Calculated properties

When Au2SiS3 in Cc (on the lattice of Au2GeS3) is calculated with GW (G0W0@r2SCAN), the calculated electronic band gap is 1.80 eV. We ran DFT-r2SCAN on TiV<sub>2</sub>Mn in Immm, no. 71 and found that its volume is 13.2 Å³ per atom. When La<sub>2</sub>Co<sub>4</sub>B<sub>2</sub>SiGe in Amm2, no. 38 is calculated with rev-vdW-DF2 (remark: doubtful: it includes the strain energy of another functional's geometry), the ΔH<sub>mix</sub> relative to LaCo<sub>2</sub>BGe (I4mm) and LaCo<sub>2</sub>BSi (I4mm) is 1.813 meV/atom. We ran DFT-r2SCAN on B<sub>3</sub>Al<sub>2</sub>P<sub>4</sub>As in R3m, no. 160 (remark: without LO-TO splitting) and found that its highest phonon wavenumber at q = 0 (without LO–TO splitting) is 767 1/cm. When Ba2CrNbSO5 in I4mm is calculated with PBEsol+SOC (remark: not the ground state), the magnetic moment is 0.30 Bohr magnetons per atom. When Ti<sub>2</sub>Rh in I4/mmm, no. 139 (-2.4% biaxial strain in the (001) plane) is calculated with HISS (remark: without LO-TO splitting), the highest phonon wavenumber at q = 0 (without LO–TO splitting) is 382 1/cm. When Sc<sub>2</sub>GeSnO<sub>6</sub> in R3, no. 146 is calculated with DFT-PBEsol, the volume is 12.3 Å³ per atom. When Ti<sub>3</sub>Ir<sub>2</sub>PtAl<sub>3</sub> in P-62m, no. 189 is calculated with SevenNet-l3i5 (machine-learned potential), the volume is 15.3 Å³ per atom.